Computed values

* orthorhombic Sc₂ZrAs₂S₂ in #47, Se at the S position (Se(S)) (next to 2 Sc and 2 Zr), sublattice concentration 1/8: MACE-MPA-0 (machine-learned potential) substitution energy 0.19 eV
* rhombohedral Sr₂NF (strontium nitride fluoride) in #166: PET-MAD-S 1.6 (machine-learned potential) elastic constant C44 37.47 GPa, Poisson's ratio (Hill average) 0.208, longitudinal speed of sound in a polycrystal 4.981 km/s, transverse speed of sound in a polycrystal 3.022 km/s, elastic Debye temperature 372.3 K
* orthorhombic SrCaSi(001) slab in #62, thickness t = 9.0 Å: GGA-PBE electron affinity 0.96 eV
* monoclinic RuCuAl₄(100) slab in #11, thickness t = 8.2 Å: GGA-PBE density of states within about 0.2 eV of the Fermi level 0.450 states/eV per atom
* C49 hafnium disilicide, Ge at the Si position (Ge(Si)) (next to 4 Hf and 4 Si), Ge doping level: 12.5%: GGA-PBEsol lattice constant a 3.675 Å, lattice constant b 14.44 Å, lattice constant c 3.657 Å, mean distance from the doped site to its 8 nearest neighbours 2.696 Å, change in volume per atom 1.119 %
* CoFe3 in P4/mmm, (110) surface, 4.0 Å film: GGA-PBEsol work function 4.86 eV
* ThAu in Cmcm: DFT-LDA density of states within about 0.4 eV of the Fermi level 1.051 states/eV per atom
* Mg₃H₂Cl₄, film, in (100) orientation,, ~7 Å thick, indexed on the ordered crystal's axes, outermost Cl replaced by F: PBE+D3(BJ) electron affinity 2.03 eV
* NbW3S8 in P-6m2, neutral S vacancy (site 3 of 4), 36-atom cell: PBE+D3(BJ) (remark: doubtful: the average over energy may be far from the value at the Fermi level itself, and can even change the other way) density of states within about 0.4 eV of the Fermi level 0.206 states/eV per atom
* trigonal ordered Mg₀.₅Zn₀.₅O in #156, Cl at the O position (Cl(O)) (site 1 of 6), Cl doping level: 5.56%: r2SCAN meta-GGA lattice constant a 3.313 Å, lattice constant c 15.49 Å, mean distance from the doped site to its 4 nearest neighbours 2.468 Å, change in volume per atom 3.739 %
* monoclinic CoAuAs₂S₂ in #4: MACE-MPA-0 (machine-learned potential) volume 17.0 Å³ per atom
* hexagonal RhCo(112̄0) slab in #187, thickness t = 9.3 Å: GGA-PBEsol work function 4.59 eV
* CaPbTe₂, film, in (112̄0) orientation,, ~9 Å thick ({110} of the parent cubic lattice), outermost Te replaced by Se: GGA-PBE calculated smallest direct gap 1.676 eV
* tetragonal YNi₂Si₂ in #139, Ag at the Ni position (Ag(Ni)), sublattice concentration 1/10: MACE-MPA-0 (machine-learned potential) substitution energy 1.44 eV
* monoclinic TiSi₃O₈ in #12, neutral antisite Ti on the Si sublattice (Ti(Si)) (site 2 of 2), 36-atom cell, chemical potentials of the pure elements: SevenNet-0 (machine-learned potential) formation energy -1.18 eV
* 2H-WTe2 in P63/mmc, sheet, 2 layers: GLLB-SC calculated smallest direct gap 1.467 eV